Calculated properties

Compound & Symmetry & Theory & Calculated widest band gap in the vicinity of the Fermi level [eV] & Calculated E$_{LUMO}$ − E$_{HOMO}$ [eV] \\
\hline
Al1 Ga1 In2 N4 & I$\bar{4}$, no. 82 & mBJ & 1.998 & 1.998 \\